DFT results

formula  system  method  remark  result
CH<sub>3</sub>C(O)CHC(CH<sub>2</sub>)O(a) → CH<sub>3</sub>C(O)CHCCH<sub>2</sub>(a) + O(a) on the Mo(321) facet  -  rev-vdW-DF2  this method missed its lab check  activation energy from the adsorbed reactant 0.69 eV
the reaction ring-C6* → chain-C6* on Ru(0001)  chain-C6: a chain of bare carbon atoms, ring-C6: a ring of bare carbon atoms  r²SCAN+rVV10//rev-vdW-DF2  the same calculation in rev-vdW-DF2 missed its lab check  activation energy from the adsorbed reactant 0.76 eV
CH<sub>2</sub>NH(a) → CHNH(a) + H(a) on the Ir(111) facet  -  optB88-vdW//rev-vdW-DF2  the same calculation in rev-vdW-DF2 missed its lab check; the saddle has no imaginary mode on a rigid slab  activation energy from the adsorbed reactant 0.77 eV; transition-state energy relative to the gas-phase reactant -1.04 eV
PF<sub>2</sub>(a) → PF(a) + F(a) on the Rh(211) facet  -  optB88-vdW//rev-vdW-DF2  the same calculation in rev-vdW-DF2 missed its lab check  activation energy from the adsorbed reactant 0.50 eV